Calculated properties

DFT (LDA) gives SrTaF7 in P21/m (remark: doubtful: it includes the strain energy of another functional's geometry) an E_form of -3.76 eV/atom.